According to DFT-HSE06, Hf0.5Zr0.5O2 in the monoclinic P21/c structure, cation sublattice 6.25% occupied by W and 3.12% vacant to compensate the dopant charge (zero pressure, one Zr15Hf14W2O64 SQS) has a mean static dielectric constant at fixed strain of 19.4, a minimum principal static dielectric constant (clamped, constant strain) of 16.0, an intermediate principal component of the static permittivity tensor (clamped) of 20.2 and a largest principal static relative permittivity ε^S of 21.8.
At the DFT-HSE06 level, monoclinic (P21/c) ZrO2 with Gd on 6.25% of the cation sites, Ga on 6.25% of the cation sites and compensating vacancies on 3.12% of the O sites (stress-free, one quasi-random Zr28Gd2Ga2O62 cell) shows a mean static dielectric constant at fixed strain of 19.3, a minimum principal static dielectric constant (clamped, constant strain) of 16.8, an intermediate principal component of the static permittivity tensor (clamped) of 20.0 and a largest principal static relative permittivity ε^S of 21.2.
At the r2SCAN+rVV10 level, tetragonal (P42/nmc) ZrO2 doped with Ge on 6.25% of the cation sites, plus uncompensated vacancies on 3.12% of the O sites (zero pressure, one Zr30Ge2O62 SQS) (remark: this method missed its lab check) shows a mean static dielectric constant at fixed strain of 39.7, a minimum principal static dielectric constant (clamped, constant strain) of 20.1, an intermediate principal component of the static permittivity tensor (clamped) of 46.3 and a largest principal static relative permittivity ε^S of 52.8.
At the DFT (LDA) level, the P21/c monoclinic phase of Hf0.5Zr0.5O2 with In dopants on 6.25% of cation sites and Ta co-dopants on 6.25% (zero pressure, one Hf14Zr14In2Ta2O64 SQS) shows a mean static dielectric constant at fixed strain of 18.9, a minimum principal static dielectric constant (clamped, constant strain) of 15.4, an intermediate principal component of the static permittivity tensor (clamped) of 19.8 and a largest principal static relative permittivity ε^S of 21.5.
According to DFT-PBEsol, gadolinium-doped tetragonal Hf0.5Zr0.5O2 (space group P42/nmc) with Gd on 12.5% of its cation sites and compensating vacancies on 3.12% of its O sites (on a (111) polar-phase template at -2% epitaxial strain, in its own energetically favored orientation, one Hf14Zr14Gd4O62 quasirandom configuration) (remark: the same calculation in r2SCAN+rVV10 missed its lab check; the tetragonal cell is distorted, and is tetragonal only on average; nearer to cubic than to tetragonal) has a mean static dielectric constant at fixed strain of 29.5, a static relative permittivity perpendicular to the film plane, strain held fixed, 4-fold axis inclined about 55° to the normal of 32.4, a minimum principal static dielectric constant (clamped, constant strain) of 26.4, an intermediate principal component of the static permittivity tensor (clamped) of 28.9 and a largest principal static relative permittivity ε^S of 33.2.
According to DFT (LDA), (Ga,Sc):ZrO2, tetragonal P42/nmc, 3.12% Ga plus 3.12% Sc cation-site substitution with compensating vacancies on 1.56% of O sites (zero pressure, one Zr30GaScO63 SQS) (remark: the same calculation in r2SCAN+rVV10 missed its lab check) has a mean static dielectric constant at fixed strain of 35.7, a minimum principal static dielectric constant (clamped, constant strain) of 22.9, an intermediate principal component of the static permittivity tensor (clamped) of 40.2 and a largest principal static relative permittivity ε^S of 44.0.
At the DFT-PBEsol level, rutile TiO2 with 2 Ti replaced by B and 1 oxygen vacancy in a supercell of 8 formula units (minimum-energy configuration among those tried, relaxed to σ = 0, SG P1, ideal rutile axes a ≤ b, one domain, 0 K, constant strain) (remark: the same calculation in r2SCAN+rVV10 missed its lab check; the rutile cell is probably only metastable; the cell is polar, so this may be a frozen ferroelectric's response; undoped rutile TiO2 comes out much too soft) shows an average static dielectric constant of 34.3, an ε_s along a of 30.6, a b-axis static k value of 30.1 and a static permittivity parallel to the c axis of 42.1.
According to DFT (LDA), La–Al co-doped polar o-phase HfO2 (Pca2_1) with La on 6.25% and Al on 6.25% of cation sites, compensated by vacancies on 3.12% of O sites (zero pressure, one Hf28La2Al2O62 SQS) (remark: the polar phase is strongly distorted) has a mean static dielectric constant at fixed strain of 24.6, a long-axis (a) static dielectric constant, strain-clamped of 19.6, an ε_22(0), electronic plus ionic, at fixed strain of 24.6 and a clamped static relative permittivity along the polar axis c of 29.6.
According to DFT-r2SCAN, Cr-doped m-ZrO2 (P21/c), 18.8 cat% Cr, with 4.69% compensating O vacancies (zero pressure, one Zr26Cr6O61 SQS) has a mean static dielectric constant at fixed strain of 19.2, a minimum principal static dielectric constant (clamped, constant strain) of 16.5, an intermediate principal component of the static permittivity tensor (clamped) of 20.1 and a largest principal static relative permittivity ε^S of 21.0.
At the DFT-r2SCAN level, polar orthorhombic (Pca21) HfO2 with Sr on 3.12% of the cation sites and compensating vacancies on 1.56% of the O sites ((001) film at -1% biaxial strain, one quasi-random Hf31SrO63 cell) (remark: not checked against measurements) shows a mean static dielectric constant at fixed strain of 20.8, an out-of-plane static relative permittivity of the film, strain-clamped of 22.0, a mean electronic dielectric constant of 4.66, a long-axis (a) static dielectric constant, strain-clamped of 18.7, an ε_22(0), electronic plus ionic, at fixed strain of 21.7 and a clamped static relative permittivity along the polar axis c of 22.0.
At the DFT-PBEsol level, tetragonal (P42/nmc) Hf0.5Zr0.5O2 with Y on 3.12% of the cation sites, Gd on 3.12% of the cation sites and compensating vacancies on 1.56% of the O sites (stress-free, one quasi-random Hf15Zr15YGdO63 cell) (remark: the same calculation in r2SCAN+rVV10 missed its lab check) shows a mean static dielectric constant at fixed strain of 49.6, a minimum principal static dielectric constant (clamped, constant strain) of 22.3, an intermediate principal component of the static permittivity tensor (clamped) of 57.4 and a largest principal static relative permittivity ε^S of 69.0.
At the DFT-r2SCAN level, monoclinic (P21/c) ZrO2 with Lu on 18.8% of the cation sites and compensating vacancies on 4.69% of the O sites (stress-free, one quasi-random Zr26Lu6O61 cell) (remark: the monoclinic phase is strongly distorted) shows a mean static dielectric constant at fixed strain of 19.7, a minimum principal static dielectric constant (clamped, constant strain) of 17.5, an intermediate principal component of the static permittivity tensor (clamped) of 20.3 and a largest principal static relative permittivity ε^S of 21.4.
According to DFT-PBEsol, rutile TiO2 with 4 interstitial H and 1 Ti vacancy in 8 formula units (minimum-energy configuration among those tried, relaxed to σ = 0, SG P1, ideal rutile axes a ≤ b, one domain, 0 K, constant strain) (remark: the same calculation in r2SCAN+rVV10 missed its lab check; the cell is polar, so this may be a frozen ferroelectric's response; undoped rutile TiO2 comes out much too soft) has an average static dielectric constant of 75.0, an ε_s along a of 67.7, a b-axis static k value of 83.3 and a static permittivity parallel to the c axis of 73.9.
At the DFT-PBEsol level, gadolinium-doped tetragonal HfO2 (space group P42/nmc) with Gd on 6.25% of its cation sites and compensating vacancies on 1.56% of its O sites (zero pressure, one Hf30Gd2O63 SQS) (remark: the same calculation in r2SCAN+rVV10 missed its lab check; the cell is held, and may deform if free; functionals disagree widely) shows a mean static dielectric constant at fixed strain of 61.6, a minimum principal static dielectric constant (clamped, constant strain) of 22.1, an intermediate principal component of the static permittivity tensor (clamped) of 72.0 and a largest principal static relative permittivity ε^S of 90.7.
At the DFT-PBEsol level, anatase-phase TiO2 ((001) film at +3% biaxial strain, space group P41212, the ideal anatase cell's axes a ≤ b, single domain at 0 K and fixed strain) (remark: the same calculation in r2SCAN+rVV10 missed its lab check) shows an average static dielectric constant of 84.8, a static dielectric constant ε_s normal to the film plane of 49.7, an ε_s along a of 102, a b-axis static k value of 102 and a static permittivity parallel to the c axis of 49.7.
At the r2SCAN+rVV10 level, Pca2₁ Hf0.5Zr0.5O2 with 6.25% Ce on the cation sites ((001) film, ε_xx = ε_yy = -1%, single SQS cell (Hf15Zr15Ce2O64)) (remark: not checked against measurements) shows a mean static dielectric constant at fixed strain of 23.2, an out-of-plane static relative permittivity of the film, strain-clamped of 25.0, a mean electronic dielectric constant of 5.04, a long-axis (a) static dielectric constant, strain-clamped of 20.3, an ε_22(0), electronic plus ionic, at fixed strain of 24.4 and a clamped static relative permittivity along the polar axis c of 25.0.
At the r2SCAN+rVV10 level, monoclinic HfO2 (P21/c) alloyed with Si at 6.25% of the metal sites (zero pressure, one Hf30Si2O64 SQS) shows a mean static dielectric constant at fixed strain of 17.0, a minimum principal static dielectric constant (clamped, constant strain) of 14.5, an intermediate principal component of the static permittivity tensor (clamped) of 17.3 and a largest principal static relative permittivity ε^S of 19.3.
According to DFT (LDA), tin-doped tetragonal-phase Hf0.5Zr0.5O2 (P42/nmc), doping level 37.5% of cation sites (zero pressure, one Sn12Hf10Zr10O64 SQS) (remark: the same calculation in r2SCAN+rVV10 missed its lab check; the cell is held, and may deform if free; linear only in small fields) has a mean static dielectric constant at fixed strain of 41.6, a minimum principal static dielectric constant (clamped, constant strain) of 17.7, an intermediate principal component of the static permittivity tensor (clamped) of 34.9 and a largest principal static relative permittivity ε^S of 72.2.
At the r2SCAN+rVV10 level, yttrium-doped tetragonal Hf0.5Zr0.5O2 (space group P42/nmc) with Y on 6.25% of its cation sites and compensating vacancies on 1.56% of its O sites (on a (111) polar-phase template at +3% epitaxial strain, in its own energetically favored orientation, one Hf15Zr15Y2O63 quasirandom configuration) (remark: this method missed its lab check; the tetragonal cell is distorted, and is tetragonal only on average) shows a mean static dielectric constant at fixed strain of 39.7, a static relative permittivity perpendicular to the film plane, strain held fixed, 4-fold axis inclined about 55° to the normal of 25.1, a minimum principal static dielectric constant (clamped, constant strain) of 19.9, an intermediate principal component of the static permittivity tensor (clamped) of 35.9 and a largest principal static relative permittivity ε^S of 63.2.
According to DFT-r2SCAN, polar orthorhombic (Pca21) HfO2 with Dy on 18.8% of the cation sites and compensating vacancies on 4.69% of the O sites (stress-free, one quasi-random Hf26Dy6O61 cell) (remark: the polar phase is strongly distorted) has a mean static dielectric constant at fixed strain of 24.8, a long-axis (a) static dielectric constant, strain-clamped of 21.2, an ε_22(0), electronic plus ionic, at fixed strain of 24.4 and a clamped static relative permittivity along the polar axis c of 28.7.
According to DFT-HSE06, monoclinic ZrO2 of space group P21/c doped with La (12.5% of cation sites) and Ti (6.25% of cation sites), compensated by vacancies on 3.12% of O sites (zero pressure, one Zr26La4Ti2O62 SQS) has a mean static dielectric constant at fixed strain of 22.8, a minimum principal static dielectric constant (clamped, constant strain) of 18.9, an intermediate principal component of the static permittivity tensor (clamped) of 24.1 and a largest principal static relative permittivity ε^S of 25.4.
At the DFT (LDA) level, (Y,Ti):ZrO2, tetragonal P42/nmc, 6.25% Y plus 3.12% Ti cation-site substitution with compensating vacancies on 1.56% of O sites (zero pressure, one Zr29Y2TiO63 SQS) (remark: the same calculation in r2SCAN+rVV10 missed its lab check) shows a mean static dielectric constant at fixed strain of 35.1, a minimum principal static dielectric constant (clamped, constant strain) of 24.0, an intermediate principal component of the static permittivity tensor (clamped) of 37.7 and a largest principal static relative permittivity ε^S of 43.5.
At the r2SCAN+rVV10 with PBEsol's Born charges and ε∞ level, rutile-phase TiO2 (coherent (100) epitaxy on WO2, film symmetry C2, undistorted rutile basis, one domain at 0 K with the strain frozen) (remark: this method missed its lab check; one mode may be slightly unstable; undoped rutile TiO2 comes out much too soft) shows an average static dielectric constant of 98.4, a static dielectric constant ε_s normal to the film plane of 66.5, an ε_s along a of 66.5, a b-axis static k value of 102 and a static permittivity parallel to the c axis of 126.
At the DFT (LDA) level, rutile TiO2 with 1 Ti replaced by Zn and 1 oxygen vacancy in a supercell of 12 formula units (lowest arrangement found, stress-free, space group Pm, the ideal rutile cell's axes a ≤ b, single domain at 0 K and fixed strain) (remark: the same calculation in r2SCAN+rVV10 missed its lab check; a very soft mode makes the permittivity uncertain along one axis; the cell is polar, so this may be a frozen ferroelectric's response; undoped rutile TiO2 comes out much too soft) shows an average static dielectric constant of 161, an ε_s along a of 103, a b-axis static k value of 103 and a static permittivity parallel to the c axis of 278.
At the DFT-HSE06 level, Hf0.75Zr0.25O2, polar orthorhombic Pca21 structure, O sublattice 6.25% vacant with no charge compensation (zero pressure, one Hf24Zr8O60 SQS) (remark: not checked against measurements) shows a mean static dielectric constant at fixed strain of 22.4, a mean electronic dielectric constant of 5.33, a long-axis (a) static dielectric constant, strain-clamped of 19.6, an ε_22(0), electronic plus ionic, at fixed strain of 24.3 and a clamped static relative permittivity along the polar axis c of 23.4.
According to r2SCAN+rVV10, erbium-doped HfO2 in the polar Pca2_1 phase, Er on 6.25% of cation sites with compensating V_O on 1.56% of O sites ((001) film, ε_xx = ε_yy = +2%, single SQS cell (Hf30Er2O63)) (remark: not checked against measurements) has a mean static dielectric constant at fixed strain of 23.2, an out-of-plane static relative permittivity of the film, strain-clamped of 23.9, a mean electronic dielectric constant of 4.66, a long-axis (a) static dielectric constant, strain-clamped of 19.9, an ε_22(0), electronic plus ionic, at fixed strain of 25.8 and a clamped static relative permittivity along the polar axis c of 23.9.
At the DFT-PBEsol level, the P21/c monoclinic phase of HfO2 with Y dopants on 3.12% of cation sites and Ta co-dopants on 3.12% (zero pressure, one Hf30YTaO64 SQS) shows a mean static dielectric constant at fixed strain of 18.5, a minimum principal static dielectric constant (clamped, constant strain) of 15.1, an intermediate principal component of the static permittivity tensor (clamped) of 19.1 and a largest principal static relative permittivity ε^S of 21.3.
According to r2SCAN+rVV10 with PBEsol's Born charges and ε∞, KNbO3 perovskite ((001) film at +1% biaxial strain, space group Amm2, pseudocubic axes a ≤ b, single domain at 0 K and fixed strain) (remark: this method missed its lab check; functionals disagree over twofold along one direction; the cell is polar, so this may be a frozen ferroelectric's response) has an average static dielectric constant of 166, a static dielectric constant ε_s normal to the film plane of 449, an ε_s along a of 24.9, a b-axis static k value of 24.9 and a static permittivity parallel to the c axis of 449.
According to DFT (LDA), monoclinic (P21/c) Hf0.5Zr0.5O2 with Sc on 6.25% of the cation sites, compensating vacancies on 1.56% of the O sites and uncompensated vacancies on 1.56% of the O sites (stress-free, one quasi-random Hf15Zr15Sc2O62 cell) (remark: not checked against measurements) has a mean static dielectric constant at fixed strain of 18.3, a mean electronic dielectric constant of 5.31, a minimum principal static dielectric constant (clamped, constant strain) of 15.3, an intermediate principal component of the static permittivity tensor (clamped) of 19.0 and a largest principal static relative permittivity ε^S of 20.6.
According to r2SCAN+rVV10, ZrO2:(Al,Ta) in the polar Pca2₁ phase, on 6.25% and 6.25% of cation sites respectively (zero pressure, one Zr28Al2Ta2O64 SQS) has a mean static dielectric constant at fixed strain of 26.0, a long-axis (a) static dielectric constant, strain-clamped of 20.7, an ε_22(0), electronic plus ionic, at fixed strain of 27.8 and a clamped static relative permittivity along the polar axis c of 29.4.
According to DFT (LDA), HfO2 (T phase, P42/nmc symmetry) (in-plane cell vectors of the polar phase's (011) plane scaled by -1% biaxial strain, own orientation of lowest energy) (remark: the same calculation in r2SCAN+rVV10 missed its lab check; the tetragonal cell is distorted, and is tetragonal only on average) has a mean static dielectric constant at fixed strain of 25.0, a static κ normal to the film at fixed strain, in-plane fourfold axis of 26.6, a minimum principal static dielectric constant (clamped, constant strain) of 18.8, an intermediate principal component of the static permittivity tensor (clamped) of 26.6 and a largest principal static relative permittivity ε^S of 29.8.
According to DFT (LDA), ZrO2:(Y,V) in the polar Pca2₁ phase, on 3.12% and 3.12% of cation sites respectively (zero pressure, one Zr30YVO64 SQS) has a mean static dielectric constant at fixed strain of 27.7, a long-axis (a) static dielectric constant, strain-clamped of 24.9, an ε_22(0), electronic plus ionic, at fixed strain of 29.1 and a clamped static relative permittivity along the polar axis c of 29.0.